Relaxed structures from a DFT study of the Si vacancy at the C core of the 90° Shockley partial in SiC (F-43m)

They can include metastable forms and reference structures, such as a clean host or a free molecule. Learned potentials proposed many of the starting structures, and made any amorphous part.

The defect in the perfect supercell (C288Si287, net moment 0.1 μB), relaxed in r2SCAN:
575
Lattice="16.0065 -15.0911 0 16.0065 15.0911 0 0 0 12.3218" pbc="T T T"
C 19.574 -8.17 -0.001
Si 21.352 -7.535 0.003
C 16.011 -5.66 -0.001
C 21.352 -5.652 0.008
Si 17.79 -5.03 0.002
Si 23.125 -5.009 0.033
C 17.785 -3.144 0.002
C 23.106 -3.135 0.023
C 28.447 -3.144 0.001
Si 19.562 -2.514 0.006
Si 24.88 -2.527 0.032
C 19.563 -0.628 0.003
C 24.896 -0.641 0.008
Si 21.34 0.001 0.006
Si 26.671 -0.013 0.002
C 21.342 1.885 0.001
Si 23.122 2.51 0.001
C 8.889 6.925 0.002
Si 15.118 -12.577 1.538
C 15.12 -10.691 1.538
C 20.454 -10.688 1.539
Si 11.562 -10.064 1.538
Si 16.899 -10.06 1.538
C 11.563 -8.177 1.538
C 16.901 -8.174 1.539
C 22.232 -8.171 1.543
Si 8.005 -7.548 1.536
Si 13.342 -7.547 1.538
Si 18.679 -7.544 1.54
Si 24.003 -7.539 1.546
C 8.003 -5.661 1.536
C 13.342 -5.66 1.539
C 18.679 -5.658 1.544
Si 9.782 -5.032 1.537
Si 15.12 -5.031 1.54
Si 25.757 -5.009 1.544
C 4.442 -3.145 1.534
C 9.781 -3.144 1.537
C 15.118 -3.144 1.54
Si 6.223 -2.516 1.536
Si 11.56 -2.515 1.537
Si 16.896 -2.515 1.542
Si 27.559 -2.512 1.545
C 0.885 -0.631 1.536
C 6.223 -0.628 1.536
C 11.559 -0.626 1.536
C 16.896 -0.629 1.539
C 22.228 -0.626 1.55
C 27.564 -0.631 1.542
Si 2.666 0 1.536
Si 8.002 0.001 1.536
Si 13.337 0.003 1.535
Si 18.674 0 1.542
Si 24.007 -0.003 1.549
Si 29.343 -0.001 1.539
C 2.667 1.886 1.537
C 8.002 1.89 1.536
C 13.336 1.894 1.53
C 18.674 1.886 1.538
C 24.011 1.881 1.542
C 29.346 1.883 1.538
Si 4.446 2.516 1.538
Si 9.78 2.519 1.534
Si 15.116 2.517 1.532
Si 20.453 2.514 1.54
Si 25.789 2.51 1.539
C 9.779 4.41 1.532
C 15.115 4.405 1.525
C 20.453 4.4 1.536
C 25.79 4.396 1.538
Si 6.224 5.033 1.539
Si 16.895 5.03 1.53
Si 22.233 5.027 1.538
Si 11.548 5.053 1.516
C 16.891 6.918 1.524
C 22.232 6.914 1.535
C 11.539 6.957 1.496
Si 18.672 7.545 1.53
Si 13.324 7.556 1.512
C 13.292 9.438 1.494
C 18.665 9.431 1.527
Si 15.091 10.063 1.514
Si 20.449 10.06 1.532
C 15.108 11.946 1.531
Si 16.891 12.575 1.534
C 23.997 -5.653 1.565
Si 20.454 -5.026 1.55
C 20.449 -3.141 1.55
C 25.779 -3.135 1.564
Si 22.221 -2.508 1.558
C 16.007 -13.206 3.078
Si 17.785 -12.576 3.078
C 12.452 -10.692 3.078
C 17.787 -10.69 3.079
Si 14.231 -10.061 3.079
Si 19.564 -10.06 3.079
C 8.894 -8.178 3.077
C 14.232 -8.175 3.079
C 19.566 -8.174 3.082
Si 10.673 -7.548 3.078
Si 16.01 -7.546 3.08
Si 21.341 -7.544 3.084
C 10.672 -5.66 3.078
C 16.011 -5.659 3.082
C 21.341 -5.658 3.093
Si 7.113 -5.032 3.076
Si 12.451 -5.031 3.079
Si 17.789 -5.03 3.086
Si 23.112 -5.026 3.099
C 7.112 -3.144 3.076
C 12.449 -3.143 3.078
C 17.785 -3.144 3.085
C 23.117 -3.141 3.096
C 28.453 -3.144 3.076
Si 3.554 -2.516 3.075
Si 8.891 -2.515 3.077
Si 14.228 -2.514 3.079
Si 19.561 -2.514 3.089
Si 24.892 -2.509 3.098
C 3.555 -0.629 3.076
C 8.891 -0.627 3.076
C 14.227 -0.626 3.076
C 19.563 -0.628 3.085
C 24.898 -0.629 3.092
C 30.233 -0.63 3.077
Si -0.001 0 3.077
Si 5.334 0 3.077
Si 10.669 0.001 3.076
Si 16.006 0 3.078
Si 21.34 0.002 3.089
Si 26.677 0.001 3.083
C 5.335 1.887 3.077
C 10.669 1.89 3.074
C 16.005 1.888 3.073
C 21.342 1.886 3.083
C 26.679 1.884 3.081
Si 7.112 2.516 3.077
Si 12.446 2.522 3.067
Si 17.785 2.515 3.076
Si 23.122 2.511 3.084
Si 28.457 2.514 3.079
C 7.114 4.404 3.078
C 12.443 4.415 3.057
C 17.784 4.402 3.071
C 23.123 4.397 3.08
Si 8.89 5.032 3.075
Si 14.225 5.034 3.062
Si 19.564 5.029 3.075
Si 24.901 5.027 3.079
C 8.891 6.92 3.077
C 14.22 6.922 3.052
C 19.562 6.916 3.071
Si 16.002 7.547 3.061
Si 21.342 7.543 3.075
Si 10.664 7.553 3.058
C 10.665 9.437 3.066
C 15.991 9.433 3.055
C 21.338 9.43 3.073
Si 12.44 10.065 3.057
Si 17.777 10.061 3.066
C 17.78 11.946 3.073
Si 14.226 12.578 3.074
Si 15.119 -12.576 4.618
C 15.12 -10.69 4.619
C 20.454 -10.689 4.619
Si 11.563 -10.063 4.619
Si 16.898 -10.06 4.619
C 11.563 -8.176 4.619
C 16.9 -8.174 4.621
C 22.234 -8.173 4.622
Si 8.004 -7.548 4.617
Si 13.342 -7.546 4.62
Si 18.678 -7.545 4.623
C 8.002 -5.661 4.617
C 13.342 -5.66 4.62
C 18.682 -5.659 4.629
C 24.014 -5.659 4.634
Si 9.782 -5.032 4.618
Si 15.121 -5.03 4.622
Si 20.459 -5.028 4.634
Si 25.784 -5.027 4.607
C 4.443 -3.145 4.615
C 9.78 -3.144 4.618
C 15.118 -3.143 4.621
C 20.455 -3.144 4.632
C 25.79 -3.148 4.633
Si 6.223 -2.516 4.617
Si 11.559 -2.515 4.618
Si 16.895 -2.515 4.624
Si 22.229 -2.514 4.634
Si 27.568 -2.514 4.617
C 0.888 -0.629 4.617
C 6.223 -0.629 4.617
C 11.558 -0.627 4.617
C 16.895 -0.628 4.62
C 22.232 -0.63 4.631
C 27.567 -0.632 4.621
Si 2.667 0 4.617
Si 8.001 0 4.617
Si 13.336 0.002 4.615
Si 18.673 0 4.624
Si 24.011 -0.005 4.633
Si 29.346 0 4.617
C 2.668 1.887 4.618
C 8.002 1.888 4.617
C 13.336 1.891 4.609
C 18.674 1.887 4.619
C 24.012 1.88 4.627
C 29.346 1.884 4.619
Si 4.446 2.515 4.618
Si 9.78 2.515 4.614
Si 15.116 2.516 4.611
Si 20.453 2.515 4.622
Si 25.79 2.512 4.622
C 9.781 4.403 4.613
C 15.115 4.403 4.604
C 20.453 4.401 4.617
C 25.791 4.398 4.62
Si 6.224 5.03 4.618
Si 11.559 5.029 4.601
Si 16.895 5.03 4.609
Si 22.233 5.026 4.62
C 11.562 6.915 4.591
C 16.893 6.918 4.603
C 22.231 6.913 4.617
Si 8.002 7.545 4.618
Si 13.341 7.544 4.594
Si 18.674 7.545 4.609
C 13.341 9.43 4.589
C 18.668 9.432 4.608
Si 15.118 10.062 4.6
Si 20.45 10.06 4.613
C 15.115 11.946 4.612
Si 16.895 12.576 4.614
C 12.45 4.403 6.143
Si 14.231 5.026 6.143
C 14.233 6.913 6.134
Si 10.676 7.533 6.123
Si 16.011 7.544 6.143
C 10.693 9.416 6.136
C 16.004 9.43 6.143
Si 12.464 10.06 6.122
Si 17.785 10.061 6.15
C 16.007 -13.206 6.159
Si 17.786 -12.575 6.158
C 12.452 -10.693 6.16
C 17.789 -10.689 6.16
Si 14.231 -10.062 6.16
Si 19.567 -10.059 6.16
C 8.894 -8.178 6.159
C 14.232 -8.175 6.16
C 19.571 -8.172 6.163
Si 10.673 -7.548 6.159
Si 16.011 -7.545 6.162
Si 21.349 -7.545 6.164
C 10.672 -5.661 6.159
C 16.014 -5.658 6.164
C 21.363 -5.659 6.179
Si 7.113 -5.032 6.157
Si 12.451 -5.031 6.16
Si 17.794 -5.029 6.169
Si 23.14 -5.026 6.176
C 7.112 -3.144 6.157
C 12.449 -3.143 6.159
C 17.787 -3.143 6.165
C 23.126 -3.148 6.178
C 28.457 -3.15 6.155
Si 3.555 -2.515 6.156
Si 8.891 -2.516 6.158
Si 14.227 -2.514 6.16
Si 19.564 -2.515 6.17
Si 24.9 -2.529 6.173
C 3.555 -0.629 6.157
C 8.891 -0.627 6.158
C 14.226 -0.626 6.157
C 19.564 -0.629 6.165
C 24.906 -0.645 6.176
C 30.234 -0.632 6.157
Si 0 0 6.157
Si 5.334 0 6.157
Si 10.669 0 6.157
Si 16.005 0.001 6.159
Si 21.342 -0.001 6.169
Si 26.68 -0.004 6.163
C 5.335 1.888 6.158
C 10.669 1.889 6.156
C 16.004 1.888 6.154
C 21.343 1.884 6.164
C 26.679 1.88 6.162
Si 7.113 2.516 6.157
Si 12.449 2.513 6.151
Si 17.784 2.516 6.157
Si 23.123 2.507 6.167
Si 28.457 2.512 6.16
C 7.116 4.404 6.158
C 17.783 4.403 6.152
C 23.123 4.394 6.162
Si 8.892 5.029 6.152
Si 19.563 5.03 6.155
Si 24.901 5.026 6.16
C 8.898 6.918 6.156
C 19.561 6.917 6.152
Si 21.342 7.544 6.155
C 21.338 9.431 6.155
C 17.781 11.947 6.155
Si 14.229 12.576 6.151
Si 15.118 -12.578 7.699
C 15.12 -10.692 7.7
C 20.459 -10.685 7.7
Si 11.562 -10.066 7.7
Si 16.9 -10.06 7.7
C 11.562 -8.178 7.699
C 16.904 -8.173 7.702
C 22.245 -8.168 7.704
Si 8.004 -7.548 7.698
Si 13.341 -7.548 7.7
Si 18.684 -7.543 7.705
C 8.002 -5.661 7.697
C 13.341 -5.66 7.7
C 18.695 -5.657 7.711
C 24.064 -5.662 7.737
Si 25.837 -5.05 7.657
Si 9.782 -5.032 7.698
Si 15.12 -5.03 7.702
Si 20.478 -5.026 7.721
C 25.807 -3.18 7.734
C 4.443 -3.144 7.697
C 9.78 -3.144 7.698
C 15.117 -3.143 7.701
C 20.458 -3.144 7.711
Si 6.223 -2.515 7.698
Si 11.559 -2.515 7.699
Si 16.895 -2.514 7.703
Si 22.232 -2.516 7.715
Si 27.569 -2.519 7.694
C 0.885 -0.631 7.698
C 6.223 -0.627 7.698
C 11.559 -0.627 7.698
C 16.895 -0.628 7.7
C 22.233 -0.634 7.71
C 27.566 -0.64 7.702
Si 2.667 0 7.698
Si 8.002 0.002 7.698
Si 13.337 0.001 7.697
Si 18.673 0.001 7.703
Si 24.015 -0.024 7.72
Si 29.344 -0.005 7.697
C 2.668 1.887 7.699
C 8.003 1.891 7.698
C 13.337 1.89 7.694
C 18.673 1.887 7.698
C 24.015 1.867 7.71
C 29.345 1.88 7.7
Si 4.448 2.518 7.699
Si 9.781 2.516 7.696
Si 15.117 2.515 7.694
Si 20.452 2.515 7.701
Si 25.79 2.505 7.704
C 9.784 4.41 7.695
C 15.116 4.403 7.689
C 20.452 4.401 7.697
C 25.79 4.393 7.701
Si 6.229 5.035 7.698
Si 11.564 5.017 7.684
Si 16.897 5.03 7.692
Si 22.232 5.027 7.699
C 11.577 6.917 7.66
C 16.894 6.917 7.688
C 22.231 6.914 7.697
Si 8.012 7.547 7.695
Si 13.359 7.532 7.67
Si 18.675 7.545 7.692
C 13.343 9.415 7.66
C 18.67 9.432 7.693
Si 15.128 10.06 7.683
Si 20.452 10.06 7.696
C 15.109 11.941 7.695
Si 16.894 12.576 7.696
C 16.004 -13.211 9.239
Si 17.786 -12.576 9.239
C 12.45 -10.698 9.24
C 17.791 -10.688 9.24
Si 14.229 -10.065 9.24
Si 19.571 -10.055 9.24
C 8.893 -8.179 9.238
C 14.231 -8.177 9.24
C 19.581 -8.167 9.244
Si 10.672 -7.549 9.239
Si 16.011 -7.546 9.241
Si 21.362 -7.534 9.248
C 10.672 -5.661 9.239
C 16.012 -5.659 9.242
Si 7.113 -5.031 9.237
Si 12.45 -5.031 9.24
Si 17.792 -5.029 9.245
C 28.421 -3.179 9.236
C 7.112 -3.144 9.238
C 12.449 -3.144 9.239
C 17.786 -3.143 9.244
Si 3.556 -2.514 9.237
Si 8.892 -2.515 9.238
Si 14.227 -2.515 9.24
Si 19.563 -2.514 9.248
C 3.556 -0.627 9.238
C 8.891 -0.626 9.238
C 14.226 -0.627 9.238
C 19.563 -0.629 9.244
C 30.221 -0.646 9.238
Si 5.336 0.004 9.239
Si 10.67 0.001 9.238
Si 16.005 0 9.239
Si 21.34 -0.001 9.247
Si 26.674 -0.022 9.247
C 5.339 1.894 9.239
C 10.67 1.891 9.237
C 16.005 1.888 9.236
C 21.342 1.884 9.242
C 26.677 1.868 9.243
Si 7.118 2.523 9.239
Si 12.448 2.516 9.235
Si 17.785 2.515 9.238
Si 23.122 2.508 9.244
Si 28.454 2.505 9.24
C 7.125 4.421 9.239
C 12.447 4.41 9.23
C 17.784 4.402 9.233
C 23.122 4.395 9.239
Si 8.905 5.04 9.238
Si 14.231 5.029 9.229
Si 19.564 5.03 9.236
Si 24.9 5.025 9.24
C 14.226 6.917 9.224
C 19.562 6.916 9.234
C 8.916 6.96 9.238
Si 10.7 7.506 9.181
Si 16.009 7.543 9.228
Si 21.342 7.544 9.236
C 15.996 9.43 9.228
C 21.34 9.431 9.236
Si 12.463 10.043 9.169
Si 17.783 10.061 9.233
C 17.78 11.947 9.236
Si 14.222 12.561 9.237
Si 16.001 15.085 9.238
C 21.395 -5.652 9.268
Si 23.188 -5.011 9.29
C 23.12 -3.144 9.255
Si 24.902 -2.583 9.289
C 24.91 -0.68 9.267
C 13.283 9.428 10.742
Si 15.113 -12.585 10.78
C 15.118 -10.696 10.779
C 20.467 -10.674 10.78
Si 11.562 -10.066 10.779
Si 16.898 -10.062 10.78
C 11.562 -8.179 10.779
C 16.902 -8.175 10.78
C 22.271 -8.133 10.784
Si 8.004 -7.548 10.778
Si 13.341 -7.548 10.78
Si 18.682 -7.543 10.782
Si 24.059 -7.483 10.799
C 8.003 -5.661 10.778
C 13.341 -5.66 10.78
C 18.686 -5.657 10.784
Si 9.782 -5.032 10.779
Si 15.12 -5.031 10.781
Si 20.465 -5.026 10.791
C 4.443 -3.144 10.777
C 9.781 -3.144 10.779
C 15.117 -3.143 10.781
C 20.453 -3.142 10.789
Si 27.525 -2.583 10.797
Si 6.223 -2.515 10.778
Si 11.559 -2.515 10.779
Si 16.895 -2.515 10.783
Si 22.226 -2.512 10.797
C 27.541 -0.68 10.783
C 0.885 -0.631 10.777
C 6.224 -0.626 10.778
C 11.559 -0.626 10.778
C 16.895 -0.628 10.78
C 22.23 -0.63 10.788
Si 2.667 0.002 10.778
Si 8.002 0.002 10.778
Si 13.337 0.001 10.778
Si 18.673 0 10.783
Si 24.01 -0.013 10.791
Si 29.329 -0.025 10.781
C 2.671 1.89 10.779
C 8.004 1.893 10.778
C 13.337 1.892 10.775
C 18.674 1.886 10.779
C 24.012 1.874 10.783
C 29.337 1.867 10.779
Si 4.451 2.524 10.779
Si 9.781 2.519 10.777
Si 15.117 2.516 10.775
Si 20.453 2.514 10.781
Si 25.789 2.506 10.781
C 9.782 4.414 10.776
C 15.116 4.404 10.77
C 20.453 4.4 10.777
C 25.79 4.394 10.779
Si 11.552 5.04 10.763
Si 16.897 5.029 10.773
Si 22.233 5.027 10.779
Si 6.242 5.055 10.782
C 16.893 6.917 10.77
C 22.232 6.914 10.777
C 11.548 6.961 10.752
Si 13.338 7.546 10.761
Si 18.674 7.544 10.774
C 18.668 9.431 10.773
Si 15.1 10.064 10.758
Si 20.451 10.06 10.776
C 15.104 11.943 10.775
Si 16.892 12.575 10.776
C 24.179 -5.556 10.854
C 25.748 -3.339 10.851
C 25.56 -4.87 11.172
C 10.524 9.534 12.205
C 16.006 -13.207 12.319
Si 17.785 -12.575 12.319
C 12.451 -10.696 12.319
C 17.79 -10.688 12.319
Si 14.229 -10.064 12.319
Si 19.569 -10.056 12.32
C 8.894 -8.178 12.318
C 14.231 -8.177 12.32
Si 10.673 -7.548 12.319
Si 16.01 -7.546 12.32
C 10.672 -5.661 12.319
Si 7.113 -5.031 12.318
Si 12.451 -5.031 12.32
C 7.112 -3.144 12.318
C 12.449 -3.144 12.32
Si 3.554 -2.515 12.317
Si 8.892 -2.515 12.318
Si 14.228 -2.515 12.32
C 3.554 -0.629 12.318
C 8.891 -0.626 12.318
C 14.227 -0.627 12.318
C 30.228 -0.635 12.319
Si 5.334 0.002 12.318
Si 10.67 0.002 12.318
Si 16.006 0 12.32
C 5.336 1.89 12.319
C 10.669 1.893 12.316
C 16.006 1.888 12.316
C 26.677 1.874 12.32
Si 7.113 2.52 12.319
Si 12.446 2.523 12.311
Si 17.785 2.515 12.318
Si 28.454 2.508 12.32
C 7.117 4.41 12.32
C 12.444 4.421 12.303
C 17.785 4.402 12.314
C 23.122 4.396 12.319
Si 8.89 5.038 12.319
Si 14.227 5.034 12.307
Si 19.564 5.029 12.317
Si 24.901 5.026 12.319
C 14.219 6.923 12.3
C 19.562 6.916 12.314
Si 16.002 7.545 12.306
Si 21.343 7.543 12.316
Si 10.628 7.607 12.279
C 15.983 9.431 12.3
C 21.34 9.431 12.316
Si 12.375 10.08 12.276
Si 17.774 10.061 12.309
C 17.778 11.946 12.315
Si 14.219 12.575 12.318
Si 16.003 15.09 12.318
